First-principles data

DD-RSH-CAM run on ScAl7N8 (Cm), substitutional Li on the Sc site (Li_Sc), ordered alloy finished: photoluminescence linewidth at 300 K for recombination of a conduction-band electron with the defect in charge state -1 = 0.65 eV